Computed values

crystal  space group  theory  average volume per atom [Å³ per atom]
LaAgZn<sub>2</sub>  #62  DFT-PBEsol  20